Simulation summary

Within r2SCAN shifted to the HSE06 gap + SOC, rhombohedral K2PbZnCl6 (R-3) is found to have a direct absorption onset at α = 1 μm⁻¹ of 4.31 eV, a calculated absorption onset energy minus bandgap of 0.55 eV, a direct absorption onset at α = 10 μm⁻¹ of 4.31 eV, a direct absorption coefficient at 589 nm of 0.00 per μm and a limiting efficiency of a 0.5-micrometre-thick solar cell based on the direct absorption spectrum of 0.0 %.